r2SCAN+rVV10 gives InSbS3 (R-3m) a mass per unit volume of 4.73 g/cm^3 and an atomisation energy per atom of 3.40 eV per atom.

r2SCAN gives Pd2Ba3S (P6_3/mmc) a bulk elastic modulus of 35 GPa.

HSE06 predicts that Sn4Ag3Cu3Ge6P12 (R3m) has a magnetic moment of 0.00 μB/atom.

r2SCAN predicts that NiAs-type VTe has a bulk elastic modulus of 66 GPa.